crystal & space group & system & method & remark & result \\
\hline
monoclinic NbP2 & C2/m, No. 12 & (001) biaxial strain, ε∥ = +1%, ε⊥ = 0 & PBEsol & - & E_strain 3.796 meV per atom; mean biaxial stress (tension positive) 3.817 GPa \\
TiNbCuAl3 & R3m & - & PBEsol & - & atomic volume 14.9 Å3/atom \\
tetragonal Al2HfPd & P4/mmm, No. 123 & lattice fixed to that of HfPdGa2 & r2SCAN & - & min. optical phonon freq. at Γ (imag. as negative) 113.3 cm⁻¹; phonon-induced electrical resistivity parallel to the basal plane at room temperature 11.86 μΩ cm; c-axis electron-phonon resistivity at room temperature 13.68 μΩ cm; electron-phonon coupling parameter 0.312; electronic mean free path at room temperature 10.39 nm \\
tetragonal CsNaO & P4/nmm, No. 129 & - & LDA & doubtful: it relaxed to a cell whose proportions differ from the given one's by over 8% & elastic stiffness c13 25.98 GPa; elastic stiffness c33 28.26 GPa; elastic stiffness c44 14.72 GPa; ν_VRH 0.287; vL (polycrystal) 3.281 km/s; polycrystalline transverse sound velocity 1.794 km/s \\
rhombohedral Hg2Se4TeZn3 & R3m, No. 160 & - & PBEsol & - & heat of formation -0.41 eV per atom \\
tetragonal CaNbP & P4/nmm, No. 129 & - & r²SCAN+rVV10 & - & atomic volume 19.9 Å3/atom \\
V2BC & Amm2 & - & r²SCAN+SOC & - & heat of formation -0.62 eV per atom \\
orthorhombic Au2Cu2ScSn & Imm2, No. 44 & - & HSE06 & - & heat of formation -0.30 eV per atom \\
Sc3Y2Al2N7 & R-3m & - & PBEsol & - & heat of formation -1.66 eV per atom \\
orthorhombic Se4Sn3Zn & Amm2, No. 38 & - & PET-OMat-S (machine-learned potential) & - & min. optical phonon freq. at Γ (imag. as negative) 20.74 cm⁻¹ \\
Mg2GeO4 & P-3m1 & - & r2SCAN & - & hole eff. mass (directional harmonic avg.) 8.736 m_0; maximum phonon frequency at Γ (simulation cell) 802.4 cm⁻¹ \\
rhombohedral GaN4Sc2Y & R3m, No. 160 & - & r2SCAN & - & theoretical Eg^dir 1.845 eV \\
tetragonal Al2CO & P-4m2, No. 115 & +1% biaxial strain parallel to (001) & LDA & - & E_strain 1.420 meV per atom; mean biaxial stress (tension positive) 2.173 GPa \\
Ag10InSn & C2/m & -3% biaxial strain in the (001) plane & TM & - & theoretical energy band gap 0.00 eV \\
Na2CuGaF6 & C2/m & on the lattice of Ag2CuGaF6 & r2SCAN & - & average nearest-neighbor distance ⟨dNN⟩ 1.926 angstrom; mean distance between the sodium site and the 4 closest atoms 2.249 angstrom \\
Pb3CdSnTe5 & R3m & - & HSE06 & - & theoretical Eg^dir 0.876 eV \\
monoclinic AlBInSb3 & Cm, No. 8 & - & HSE06 & - & atomic volume 27.2 Å3/atom \\
Sr2SiO4 & Fddd & - & PET-MAD-S 1.6 (machine-learned potential) & - & atomic volume 15.1 Å3/atom \\
cubic NbTiZn4 & F-43m, No. 216 & - & PBEsol & - & DOS within ~0.2 eV of EF 1.099 states/eV per atom \\
orthorhombic CuNb3 & Cmmm, No. 65 & - & HSE06 & - & theoretical energy band gap 0.00 eV \\
tetragonal ClSbSr4Te2 & I4/mmm, No. 139 & (100) biaxial strain, ε∥ = +2.4%, ε⊥ = 0 & GLLB-SC & - & theoretical Eg^dir 2.953 eV \\
triclinic AlInLi2S3Se & P1, No. 1 & - & mBJ & - & theoretical Eg^dir 3.800 eV \\
triclinic AlHg2I4In & P1, No. 1 & +2.25% biaxial strain parallel to (001) & HSE06 & - & theoretical Eg^dir 2.921 eV \\
rhombohedral HgMg3SeTe3 & R3m, No. 160 & - & PBEsol+D3(BJ) & doubtful: it includes the strain energy of another functional's geometry & excess enthalpy over a mechanical mixture of P-43m HgMg3Se4 and P-43m HgMg3Te4 10.97 meV per atom \\
monoclinic CsPdS2Tl & Cm, No. 8 & - & MACE-MPA-0 (machine-learned potential) & - & maximum phonon frequency at Γ (simulation cell) 309.5 cm⁻¹ \\
LiAlTe2 & I-42d & - & MS-B86bl & - & atomic volume 31.1 Å3/atom \\
trigonal As2MgO6 & P-31m, No. 162 & -0.8% strain applied along the [11-20] axis & PBEsol & - & min. optical phonon freq. at Γ (imag. as negative) 189.2 cm⁻¹ \\
tetragonal ClF5Sn2 & I4mm, No. 107 & - & PBEsol & - & electron effective mass 0.48 m_0 \\
rhombohedral HfMgO3 & R3c, No. 161 & - & PBEsol & without LO-TO splitting & ω_max(Γ) 749 cm⁻¹ \\
rhombohedral Ge2PbSi5 & R3m, No. 160 & - & r²SCAN+SOC & - & DOS within ~0.2 eV of EF 0.088 states/eV per atom \\
BaTiN2 & P4/nmm & - & PBEsol & - & elastic stiffness c33 137.9 GPa; elastic stiffness c44 35.16 GPa; ν_VRH 0.314; vL (polycrystal) 5.593 km/s; polycrystalline transverse sound velocity 2.913 km/s; Debye temperature (elastic) 388.8 K \\
TiNb2Mo & F-43m & - & MS0 & - & DOS within ~0.2 eV of EF 1.483 states/eV per atom; mean magnitude of the group velocity on the Fermi surface 4.485 10⁵ m/s \\